Within HISS, cubic HfRhCuAl [F-43m] is found to have a density of electronic states g(E) within roughly 0.2 eV on either side of the Fermi level of 0.471 states/eV per atom, an average vF of 5.300 10⁵ m/s, a VRH shear modulus G of 44.20 GPa, a Hill Young's modulus EH of 122.2 GPa, an elastic constant C11 of 217.2 GPa and an elastic constant C12 of 151.9 GPa.
Within WC, cubic ordered Ca3In0.5Ga0.5O [Fm-3m] (external pressure of 4 GPa) is found to have a density of electronic states g(E) within roughly 0.2 eV on either side of the Fermi level of 0.747 states/eV per atom.
orthorhombic YLaCu [Cmcm] was studied in HSE06 hybrid DFT, where its density of electronic states g(E) within roughly 0.2 eV on either side of the Fermi level equals 1.104 states/eV per atom.
tetragonal Mg2LaInSi [I4mm] was studied in optB88-vdW, where its density of electronic states g(E) within roughly 0.2 eV on either side of the Fermi level equals 0.621 states/eV per atom.
ScTiRuFe [F-43m] was studied in AM05+SOC, where its density of electronic states g(E) within roughly 0.2 eV on either side of the Fermi level equals 0.877 states/eV per atom, its largest single-site spin moment (m_max) equals 0.418 μ_B and its largest absolute orbital contribution to an atom's magnetic moment equals 0.029 μ_B.
FePd5 [P-62m] was studied in rSCAN, where its density of electronic states g(E) within roughly 0.2 eV on either side of the Fermi level equals 0.671 states/eV per atom, its spin polarization around the Fermi energy equals -53.33 % and its largest single-site spin moment (m_max) equals 3.531 μ_B.
cubic TaNi3 [Pm-3n] was studied in HSE06 hybrid DFT, where its density of electronic states g(E) within roughly 0.2 eV on either side of the Fermi level equals 0.567 states/eV per atom.
trigonal stannous selenide [P3m1] (in the SnS lattice) was studied in LAK, where its density of electronic states g(E) within roughly 0.2 eV on either side of the Fermi level equals 0.084 states/eV per atom.
cubic IrNi [Pm-3m] (in the IrAl lattice) was studied in WC, where its density of electronic states g(E) within roughly 0.2 eV on either side of the Fermi level equals 1.395 states/eV per atom, its average vF equals 3.548 10⁵ m/s and its largest single-site spin moment (m_max) equals 0.000 μ_B.
tetragonal RuPt [P4/mmm] was studied in HISS, where its density of electronic states g(E) within roughly 0.2 eV on either side of the Fermi level equals 0.933 states/eV per atom and its average vF equals 6.170 10⁵ m/s.
Within optB86b-vdW, VSn2S3Se3 [R3] (+2.4% biaxial strain in the (0001) plane) is found to have a density of electronic states g(E) within roughly 0.2 eV on either side of the Fermi level of 0.303 states/eV per atom.
orthorhombic Zr2CB [Pmma] was studied in r2SCAN meta-GGA, where its density of electronic states g(E) within roughly 0.2 eV on either side of the Fermi level equals 0.366 states/eV per atom.
Within DFT (PBEsol), tetragonal HfRh2Zn [I4/mmm] (in the TaRh2Zn lattice) is found to have a density of electronic states g(E) within roughly 0.2 eV on either side of the Fermi level of 0.414 states/eV per atom and an average vF of 6.319 10⁵ m/s.
Within rev-vdW-DF2, orthorhombic ordered Ta3Mo0.5W1.5 [Amm2] is found to have a density of electronic states g(E) within roughly 0.2 eV on either side of the Fermi level of 0.839 states/eV per atom.
TaCo2P2 [P-3m1] was studied in optB86b-vdW, where its density of electronic states g(E) within roughly 0.2 eV on either side of the Fermi level equals 0.549 states/eV per atom.
Within optB88-vdW, rhombohedral Pt5Zn3 [R-3m] is found to have a density of electronic states g(E) within roughly 0.2 eV on either side of the Fermi level of 0.458 states/eV per atom.
Zr3Rh [Pm-3n] was studied in HSE03+SOC, where its density of electronic states g(E) within roughly 0.2 eV on either side of the Fermi level equals 1.122 states/eV per atom.
Within rev-vdW-DF2, tetragonal SrRhSi3 [I4mm] is found to have a density of electronic states g(E) within roughly 0.2 eV on either side of the Fermi level of 0.366 states/eV per atom.
YRh2Sn [I4/mmm] was studied in DFT (PBEsol), where its density of electronic states g(E) within roughly 0.2 eV on either side of the Fermi level equals 0.376 states/eV per atom and its average vF equals 5.570 10⁵ m/s.
trigonal BaLaZn2Si2 [P-3m1] (-2% (0001) biaxial strain) was studied in r²SCAN+D3(BJ)-ATM+SOC, where its density of electronic states g(E) within roughly 0.2 eV on either side of the Fermi level equals 0.534 states/eV per atom, its ΔE vs. the undeformed cell equals 9.864 meV per atom and its mean in-plane stress σ∥ (positive = tensile) equals -3.391 GPa.
Within HSE06 hybrid DFT, hexagonal Cd2Al [P-62m] (in the Ag2Al lattice) (remark: doubtful: differences from other cells or methods may come from unequal k-meshes, smearings or other settings) is found to have a density of electronic states g(E) within roughly 0.2 eV on either side of the Fermi level of 0.305 states/eV per atom.
Within MS0, hexagonal TaNbInC [P-6m2] is found to have a density of electronic states g(E) within roughly 0.2 eV on either side of the Fermi level of 0.394 states/eV per atom.
Within DFT (PBEsol), hcp elemental lead [P63/mmc] (C2/m before relaxation) is found to have a density of electronic states g(E) within roughly 0.2 eV on either side of the Fermi level of 0.535 states/eV per atom, an average vF of 11.93 10⁵ m/s, a VRH shear modulus G of 13.48 GPa, a Hill Young's modulus EH of 37.01 GPa, a Poisson's ratio (Voigt–Reuss–Hill average) of 0.372 and an aggregate compressional wave velocity VP of 2.392 km/s. In experiments on Pb (Fm-3m), the shear modulus is 5.39 GPa (298 K), the Young's modulus is 16 GPa, the Poisson's ratio is 0.44 (cast) and the longitudinal speed of sound is 1.96 km/s (298 K).
hexagonal ScRh3B2 [P6/mmm] ([0001]–[1-100] shear strain: +1.5%) was studied in DFT (PBEsol), where its density of electronic states g(E) within roughly 0.2 eV on either side of the Fermi level equals 0.436 states/eV per atom, its ΔE vs. the undeformed cell equals 1.015 meV per atom and its shear stress component equals 1.752 GPa.